CS2 (No. 64), P = 0.5 GPa by HSE06+D3 → bulk modulus 7 GPa
LiHTe (No. 26), (100) plane strained biaxially by +2.25%, remaining dimensions unchanged by DFT (PBEsol) → avg. NN distance r_NN 2.066 angstrom, smallest first-neighbour distance of lithium 2.833 angstrom, largest Li–ligand distance in the first coordination shell 2.842 angstrom
Ge4S2SeTe (R3m) by PET-OMat-S (machine-learned potential) → elastic modulus C44 25.51 GPa, Hill-averaged Poisson ratio 0.268, polycrystalline P-wave velocity 3.467 km s⁻¹, polycrystalline transverse sound velocity 1.951 km s⁻¹, Debye temperature from elastic constants 225.3 K
Sr3Cu2Fe2O5Se2 (I4/mmm) by DFT (PBEsol) → formation energy from the elements -1.7 eV per atom
In2CaO4 (No. 139) by SevenNet-0 (machine-learned potential) → formation energy from the elements -1.8 eV per atom
HfSrBaS4 (No. 65) by vdW-DF3-opt2 (remark: doubtful) → conduction-band effective mass 0.25 mₑ
Ru2LuBP (No. 63) by AM05 → volume 14 Å³ per atom
Ni2LaCaSi4 (No. 38) by N12 → volume 17 Å³ per atom
La2Cu2Au3 (C2/m) by r2SCAN meta-GGA → a 10.20 angstrom, lattice parameter b 4.179 angstrom, lattice parameter c 7.341 angstrom, density 11.31 g/cc, avg. NN distance r_NN 2.792 angstrom, ∠(a, c) of the conventional cell 110.8 deg
TaNb3B4 (Pm-3m), +1.6% uniaxial strain along [110], other dimensions held by HSE06 hybrid DFT → calculated band-gap energy 0.0 eV
SnPb3S3Se (No. 160) by rSCAN → hole effective mass (harmonic mean over directions) 0.110 mₑ
CoTa (No. 63) by HSE06 hybrid DFT → calculated band-gap energy 0.0 eV